With rev-vdW-DF2, we obtain for the sublimation 1/2 Mn2(C7H12N3)2(C5H5)2(s) → MnC12H17N3(g) (C7H12N3 has SMILES C1CN=C2[N-]CCCN2C1) (molecular solid crystallizing in P$\bar{1}$, primitive cell containing 1 formula unit) (remark: this method missed its lab check on differences between like compounds; the crystal's bond lengths may be wrong, to judge by measurements) a change in zero-point energy on sublimation of -3.9 kJ/mol.
With DD-PBE0 on r2SCAN+rVV10 geometries, we obtain for the Ruddlesden–Popper (RP) compound Sr$_{4}$Zr$_{3}$O$_{10}$ (epitaxial (001) film, +2% in-plane biaxial strain, P21/c symmetry) (remark: not checked against measurements; the Ruddlesden-Popper cell can't hold tilts that may lower it) a computed band gap of 5.64 eV.
Calculations on a gallium vacancy near the interface of HfO$_{2}$ with the (0001) surface of GaN (6.1 Å inside GaN from interface 1 (GaN Ga face (0001) against HfO$_{2}$), bonded to 4 N, E$_{F}$ at the top of the GaN valence band, μ_Ga = μ(α-Ga)) with HISS (remark: one site in one model; the defect moves or rebonds away from this site; a hybrid's energy for a metal is a doubtful reference; not checked against measurements) yield a formation energy (charge +3) of 3.99 eV and a formation energy (charge +2) of 5.85 eV.
Calculations on an O atom (bonded to 3 In and 1 Ga; to 2 In and 1 Ga without the defect; 3.10 Å from the defect) at an O vacancy holding two H (charge +2; as one H on metal and a hydroxyl; the missing O was bonded to 2 In, 1 Ga and 1 Zn; nearest metals Zn at 2.0 Å, In at 2.2 Å, In at 2.3 Å, Ga at 2.5 Å and In at 3.4 Å) in amorphous 1:2:1 indium-gallium-zinc oxide with LAK on r2SCAN geometries (remark: such values missed their lab check; a learned potential made the glass; the sign means little, as η is near 1) yield a quadrupole coupling C_Q of ¹⁷O of 2.27 MHz.
Calculations on a freestanding (110) thin film (t = 1.78 nm) of Mo (molybdenum) (Im$\bar{3}$m, No. 229) (8-layer slab at 300 K, current in the [1$\bar{1}$$\bar{1}$] direction, from site projections within atomic spheres) with r²SCAN yield a share of the ballistic conductance (layer 5 from the top) of 10.4 % and a share of the ballistic conductance (layer 6 from the top) of 10.6 %.
Calculations on an O atom (neighbours Ga at 1.89 Å (which has 4 O), Ga at 1.96 Å (4 O), Ga at 1.98 Å (4 O), Zn at 2.19 Å (4 O); 3.83 Å from the defect) at an O vacancy (charge +2; the missing O was bonded to 3 Ga; nearest metals Ga at 2.4 Å, Ga at 2.8 Å, Ga at 2.9 Å, Ga at 3.2 Å and Ga at 3.3 Å) in amorphous 1:4:1 indium-gallium-zinc oxide with r²SCAN (remark: not checked against measurements; a learned potential made the glass; includes a lasting rearrangement of the glass; without the cell's charged background, about 0.2 eV higher per unit of positive charge; with the core hole its sign may differ) yield an initial-state O 1s binding-energy shift (relative to its element's mean in the defect-free film) of 1.32 eV and an initial-state O 1s binding-energy shift (relative to the same atom without the defect) of 0.70 eV.
With r2SCAN ΔSCF on r2SCAN+rVV10 geometries, we obtain for a Zr atom (in C6H18N3Zr; bonded to 3 N, and to O and Cl of the surface) of the adsorbed product of the step O-H* + Zr(NMe2)4 → O-Zr(NMe2)3* + HNMe2 on chlorinated α-Al$_{2}$O$_{3}$(0001) (5.1 terminal Cl/nm², 5.1 bridging OH/nm²) (coverage = 0.73/nm2) (remark: not checked against measurements; the product may have lower forms; less sure for a transition metal in a compound) a core-level Zr 3d5/2 binding-energy shift (relative to Zr bonded to 4 N in gaseous Zr(NMe2)4) of 3.36 eV, an initial-state part of the Zr 3d5/2 shift (relative to Zr bonded to 4 N in gaseous Zr(NMe2)4) of 4.16 eV and a final-state (screening) part of the Zr 3d5/2 shift (relative to Zr bonded to 4 N in gaseous Zr(NMe2)4) of -0.80 eV.
Calculations on the reaction O-SiF3* + H2O → O-SiF2(OH)* + HF (co-reactant's ligand exchange; following O-H* + SiF4 → O-SiF3* + HF; the grafted Si is bonded to one O of the surface) on α-cristobalite SiO$_{2}$(101) slab with 4.9 single Si–OH groups per square nanometer of surface (1.63 nm² supercell) with rev-vdW-DF2//r2SCAN+rVV10 (remark: not checked against measurements) yield an adsorption energy before reaction (negative if bound) of -0.69 eV, a reaction energy (from the separated reactants to the separated products) of 0.12 eV, a reaction energy (from the separated reactants to the separated products, at the best site found) of 0.05 eV, a reaction energy (from the separated reactants to the adsorbed products, before desorption) of -0.54 eV and a desorption energy of the gaseous product of 0.66 eV.
With rev-vdW-DF2, we obtain for solid Ga2(C7H16NO)2(tBu)4 (C7H16NO has SMILES CC(C)(C)NCCC[O-]) (molecular crystal, SG C2/c, 4 f.u./primitive cell, disordered structure treated as ordered) a density of 1.208 g/cm³ and a lattice constant along the unique axis of 11.119 Å.
With HSE06 on r2SCAN geometries, we obtain for an O atom (bonded to 2 In and 2 Ga at 1.85 to 2.49 Å) in amorphous In-Ga oxide (In:Ga = 1:1) (defect-free, quenched sample 7) (remark: such values missed their lab check; a learned potential made the glass) a quadrupole coupling C_Q of ¹⁷O of 3.69 MHz.
With DD-PBE0 on HSE06 geometries, we obtain for the Y–Sc complex (Y$_{Hf}$–Sc$_{Hf}$) in ordered Hf$_{0.5}$Zr$_{0.5}$O$_{2}$ (Pc, No. 7) (polar orthorhombic phase, Hf and Zr in alternate (001) planes, charge -1, spin 1/2, about C1 symmetry, nucleus: O with 2 Zr at 2.05 to 2.17 Å and 1 Hf at 2.16 Å, 2.82 Å from the atom with the most spin) (remark: this charge is never the stable one) an isotropic ¹⁷O hyperfine coupling a of -3.41 MHz, an axial ¹⁷O hyperfine coupling b (A∥ = a + 2b) of -2.61 MHz, a quadrupole coupling eQVzz/h of ¹⁷O of 1.92 MHz and a net spin on the atom (in its Voronoi cell) of 0.014 electrons.
Calculations on the reactant complex of the gas-phase abstraction Ir(Me-amd)(CO)2 + H → Ir(CH3NC(CH3)NCH2)(CO)2 + H2 (doublet; Me-amd: N,N'-dimethylacetamidinate) with ωB97X-D3(BJ) yield an entropy at 298 K and 1 bar relative to the separated reactants of -104.7 J/(mol K), a Ir-H distance (additional bond between the two reactants) of 1.63 Å, a Ir-H Mayer bond order (additional bond between the two reactants) of 0.86, a total Hirshfeld charge on the first reactant's atoms of 0.07 e and a net spin population on the first reactant's atoms of 0.86.